- B6As in R-3m: PBEsol lowest Γ-point phonon frequency excluding acoustic modes (imaginary reported as negative) 223.0 cm^-1, average high-frequency dielectric constant 7.751, polarization-averaged long-wavelength refractive index 2.784, birefringence (n_e − n_o) 0.041
- monoclinic GaAlO3 in No. 12: PBEsol smallest first-neighbour distance of oxygen 1.766 angstrom, maximum first-shell O–neighbour separation r_max 2.070 angstrom
- ordered Mg0.5Zn0.5O in No. 8, under biaxial strain of +2% in the (010) plane: rigid-ion Morse (force field) elastic strain energy 4.423 meV atom⁻¹, average in-plane stress (tensile positive) 3.115 GPa
- Sr4Fe6MoO16 in Fmm2: PBE+U cell parameter a 14.16 angstrom, b 14.21 angstrom, c-axis length 10.10 angstrom
- ordered Sn0.5Ge0.5Te2 in No. 164: rVV10 mass per unit volume 6.233 g cm⁻³, average nearest-neighbour interatomic distance 3.058 angstrom, cell parameter a 4.418 angstrom, c-axis length 11.06 angstrom, average distance from the Te site to its 3 nearest neighbors 3.058 angstrom
- Ni3S4 in No. 227: PET-OMAD-S (machine-learned potential) VRH shear modulus G 50.10 GPa, Young's modulus E in the Hill approximation 134.2 GPa, elastic stiffness c11 223.8 GPa, elastic stiffness c12 96.41 GPa, elastic stiffness c44 42.63 GPa
- NaTlSb2S4 in No. 12: r²SCAN calculated smallest direct gap 0.925 eV
- ordered In0.5Al0.5P in No. 115: PET-OMat-S (machine-learned potential) elastic stiffness c44 49.04 GPa, Poisson's ratio (Hill) 0.275, empirical-model Hv 5.673 GPa, longitudinal acoustic velocity (polycrystalline average) 5.793 km s⁻¹, transverse wave speed c_T in a polycrystalline solid 3.226 km s⁻¹, Debye temperature from elastic constants 373.8 K
- TlIn2P3 in P3m1: PBE0 calculated smallest direct gap 1.219 eV
- ZrHfO4 in P21/c, -0.75% uniaxial strain along [001]: PBE0@PBE calculated band gap 6.4 eV
- ordered Hf0.25Ti0.75O2 in No. 21, under biaxial strain of -1.5% in the (100) plane: PBEsol cell parameter a 5.505 angstrom, b 9.704 angstrom, c-axis length 5.338 angstrom, mass per unit volume 5.242 g cm⁻³, average nearest-neighbour interatomic distance 1.938 angstrom, smallest first-neighbour distance of oxygen 1.909 angstrom
- WSe3 in No. 191: revTPSS DOS near E_F (about ±0.4 eV) 0.716 states/eV per atom
- Ge4S2SeTe in No. 6, under biaxial strain of +2% in the (001) plane: rev-vdW-DF2 (remark: doubtful) c-axis length 10.78 angstrom, maximum first-shell Ge–neighbour separation r_max 2.803 angstrom, out-of-plane strain normal to (001) -0.982 %
- CsNaCl2 in R-3m: PET-OMAD-S (machine-learned potential) bulk elastic modulus 18 GPa
- TiIr3O8 in C2/m: WC calculated band gap 0.0 eV
- Sr2ZrSnO6 in No. 87, under biaxial strain of +0.75% in the (001) plane: PET-MAD-S 1.6 (machine-learned potential) mean atomic volume 14 A^3/atom